Simulation summary

According to HSE06, Cr_{i} in GaAl7N8 [Cm, #8] (atomically ordered alloy) has a nearest-neighbor Cr-N distance (charge state -1) of 1.94 Å and a nearest-neighbor Cr-N distance (charge state -2) of 1.93 Å.